Computed values

formula, symmetry, system, theory, remark, result
orthorhombic As2HfNi, Pnma, -, optB88-vdW, -, density of states within about 0.4 eV of the Fermi level 0.489 states/eV per atom
Cd4S3Se, P3m1, "neutral Cd vacancy (site 2 of 4), 32-atom cell, from the pure elements", r2SCAN+D4, doubtful: it includes the strain energy of another functional's geometry, formation energy 4.0 eV